bare amorphous Al2O3, surface Al atom (bonded to 5 O; 2.4 Å below the adsorbate-free surface's top heavy atom) beside intact adsorbed ZnEt2, coverage 0.90 per nm² by HSE06 ΔSCF on r2SCAN+rVV10 geometries (remark: its lab check passed, but had no case like this; one small patch, and a learned potential made the glass; at best metastable, as a reacted form is lower; a bond of the surface opens) -> aluminum 2p3/2 core-electron binding energy shift (ΔCEBE) from the same level in the substrate 0.52 eV
AlN(0001) with 75% F coverage relative to the top-layer Al sites, surface Al atom (bonded to F and 3 N; 1.7 Å below the adsorbate-free surface's top heavy atom) beside intact adsorbed HNMe2, areal coverage of 1.00 per square nanometer by HSE06 ΔSCF on r2SCAN+rVV10 geometries (remark: its lab check passed, but had no case like this; the slab has an unscreened polarization field; the slab's own field lowers the top's lines by roughly 0.55 eV against the substrate's; a bond of the surface opens) -> aluminum 2p3/2 core-electron binding energy shift (ΔCEBE) from the same level in the substrate -0.27 eV